compound; space group; system; theory; average DOS within approximately ±0.4 eV of the Fermi level [states/eV per atom]
Sc7BiTe2Se2; P1; close pair; LDA; 0.930
Ba3Sr2Pd; Immm, #71; In at the Pd position, dopant: In, 16.7%; optB88-vdW; 1.069
Ba2SrPd9; C2/m; -; rev-vdW-DF2; 0.690
TiTa2Mo5; I4/mmm, #139; neutral Ti antisite on the Ta site, calculated in a cell of 32 atoms; PBEsol; 0.846